{"compound": "Sn2SSe3", "space_group": "Pm", "system": "sheet, 2 layers", "method": "PBE+D3", "cleavage energy [J m⁻²]": 0.3}